First-principles data

[DD-r²SCAN] alpha-quartz silicon(IV) oxide, missing Si atom, total spin moment of 1 μB in the -3 charge state and 0 μB in the -4 charge state, with a metastable structure in the -4 charge state (remark: an unsure charge correction; one vibration describes it poorly; such values missed their lab check): Huang–Rhys factor in charge state -3, starting from the geometry of charge state -4 = 61, effective phonon energy at charge -3, -3/-4 configuration coordinate = 19 meV, Huang–Rhys factor in charge state -4, starting from the geometry of charge state -3 = 52, effective phonon energy at charge -4, -3/-4 configuration coordinate = 36 meV, emission FWHM at 0 K for electron capture in charge state -3 = 0.51 eV